Calculated properties

crystal	system	functional	remark	relative contribution of the named vibration to the band [%]
α-cristobalite SiO2(101) with 4.9 single silanols per nm²	band of the Mo-Cl stretch of Cl bonded to Mo (mixed with the skeletal bend at Mo bonded to Cl and three O; one mode per cell) at the reacting site after the step O-SiMe3* + MoO2Cl2 → O-MoO2Cl* + SiMe3Cl (earlier: SiMe3(NMe2) binds at O-H and loses NMe2 as HNMe2), 1.6 nm² cell	r²SCAN+rVV10	the product may have lower forms; less sure, as it couples to atoms that were held	60